First-principles data

Task: estimate the evGW0@r2SCAN result for orthorhombic BaHf4O9 in #59.
Answer: theoretical bandgap energy 6.18 eV

Task: estimate the rev-vdW-DF2 result for tetragonal MgPt4PdSb in #123 (+1.5% biaxial strain in (001), no Poisson relaxation).
Answer: theoretical bandgap energy 0.00 eV

Q: What does HISS give for CrB-type ZrSi?
A: The theoretical bandgap energy is 0.00 eV.
In experiments on ZrSi (phase not stated), the band gap is 0 eV (metallic, no gap).

Task: estimate the DFT-PBEsol result for orthorhombic ordered Mg0.5Zn0.5Na2SiSe4 in #38 (at a pressure of 2 GPa).
Answer: theoretical bandgap energy 1.20 eV